Calculated properties

r2SCAN meta-GGA gives rock-salt potassium iodide (at 4.5 GPa) a unit-cell edge length a of 6.608 angstrom, a volumetric mass density of 3.821 g cm⁻³, an average nearest-neighbor distance of 3.304 angstrom, a min. K–1NN distance of 3.304 angstrom, a maximum first-shell bond length around potassium of 3.304 angstrom and a change in cell volume of -19.21 %. Measurements on KI (Fm-3m) at ambient pressure find a = 7.05 Å (298 K). Measurements on KI (cubic, Fm-3m) at ambient pressure find a density of 3.13 g/cm³ (specific gravity).